First-principles data

Al on Ga's site next to Mg on Ga's site in wurtzite GaN (space group P63mc) (charge 0, spin 1/2, about C1 symmetry, nucleus: Ga with 4 N at 1.90 to 1.96 Å, 1.9 Å from the atom with the most spin) was studied in PBEsol on HSE06 geometries (remark: may not be the lowest state of this charge; not fully relaxed; the cell is far too small for this state; not a gapped ground state in this method; the isotropic part lacks core polarization), where its A_iso(⁶⁹Ga) equals -16.8 MHz and its axial hyperfine coupling constant b of ⁶⁹Ga (with A∥ = a + 2b) equals 0.72 MHz.